First-principles data

Formula; Symmetry; Theory; C44 [GPa]; ν_VRH; Speed of sound (longitudinal, polycrystalline) [km/s]; Isotropic aggregate VS [km/s]; Debye temperature ΘD from the average sound velocity [K]
Zn2Hg3Te5; I-4m2; PBEsol; 20.90; 0.340; 3.045; 1.500; 158.2